Calculated properties

Calculations on NaS2Sc in #164 with PET-OMat-S+D3(BJ) (machine-learned potential) (remark: without LO-TO splitting) yield a highest zone-center phonon of 363 cm⁻¹.

Calculations on TiNiSi in C2/m with PBEsol (remark: without LO-TO splitting) yield a highest zone-center phonon of 476 cm⁻¹.

With r²SCAN, we obtain for AsCdGaSe in #160 (in the CdGaAsS lattice) (remark: without LO-TO splitting) a highest zone-center phonon of 268 cm⁻¹.

Calculations on Ag2Au2SbSn in #107 (in the Au2Cu2SnSb lattice) with PBEsol (remark: without LO-TO splitting) yield a highest zone-center phonon of 215 cm⁻¹.